First-principles data

PBEsol gives cubic PdBi$_{2}$ (Fm$\bar{3}$m) a theoretical E$_{g}$ of 0.0 eV. In experiments on PdBi2 (α, C2/m), the band gap is 0 eV (a metal, no gap).

HSE06 gives LaPaO4 (I41/amd) a formation energy of -3.8 eV per atom.

r²SCAN predicts that trigonal Ba$_{3}$Sc$_{2}$IrO$_{9}$ (P$\bar{3}$m1) (remark: without LO-TO splitting) has a highest-frequency Γ mode without LO–TO splitting of 771 1/cm.

r²SCAN predicts that the (101) facet of orthorhombic MgTiB$_{4}$ (Pmmm) has a surface energy σ of 2.7 J/m².

r²SCANh gives orthorhombic PtTiO$_{4}$ (Cmmm) a theoretical minimum direct energy gap of 0.98 eV, a density ρ of 8.05 g/cm^3 and an energy relative to competing phases of 10 meV/atom.

r²SCAN predicts that cubic SbF$_{3}$ (Pm$\bar{3}$m) has a net magnetization of 0.0 μB per atom.

r²SCAN predicts that monoclinic CsAlO$_{2}$ (C2/c) has a net magnetization of 0.0 μB per atom.

HSE06 gives monoclinic Cs$_{2}$I$_{3}$O$_{8}$(IO$_{3}$) (P2$_{1}$) (temperature: 300) a κ$_{L}$ along c at 300 K (HSE06, phonon BTE) of 0.63 W/(m·K).

r²SCAN predicts that the (100) surface of rock-salt LuS (Fm-3m) has an electron work function of 2.4 eV.

AMSET (r²SCAN's bands fitted to HSE06's, with spin-orbit coupling) predicts that monoclinic Pb$_{2}$S$_{5}$ (C2) (temperature: 300, bands: hse06, carriers: holes, doping: 19) has an AMSET hole drift mobility at T = 300 K of 37 cm²/Vs, a μ$_{h}$ (AMSET, 300 K, second-best axis) of 42 cm²/Vs, a polar optical phonon (POP) fraction of intrinsic hole scattering at 300 K of 96 %, an inverse hole lifetime due to polar phonons in the impurity-free crystal at 300 K of 157.5 per ps, a hole drift mobility μ computed using AMSET at a carrier density of 10¹⁹ cm⁻³ and 300 K of 88 cm²/Vs and an electrical conductivity σ computed with AMSET for 10¹⁹ cm⁻³ hole doping at 300 K of 141 S/cm.

r²SCAN gives monoclinic NbO$_{2}$ (P2$_{1}$/c) a mean linear thermal expansion coefficient at 300 K within the full quasi-harmonic approximation (r2SCAN) of 3.5 10⁻⁶/K, a proportion of the positive part of the thermal expansion coefficient α at 300 K cancelled by phonons with Grüneisen parameter γ < 0, from the r2SCAN functional of 13 % and a ratio of lattice thermal conductivity to coefficient of linear thermal expansion at 300 K (r2SCAN) of 2.65 MW/m.

HSE06 gives triclinic BaSr$_{2}$Ge$_{3}$O$_{9}$ (P$\bar{1}$) an average volume per atom of 16 Å³ per atom.